formula & space group & measured & theory & result \\
\hline
TlIBr & I4/mmm & - & r²SCAN+rVV10 & net moment 0.00 μB/atom \\
CaCu5-type Co₅Gd & - & saturation moment per atom 0.267 μB (CaCu5 type) & DFT (r2SCAN) & net moment 0.12 μB/atom \\
TlMoHf₂ & P4/mmm & - & DFT (r2SCAN) & calculated band gap 0.00 eV \\
Ga₃In₂Y₃O₁₂ garnet & - & - & r²SCAN with independent particles and HSE06's gap & Abbe number 42.4 \\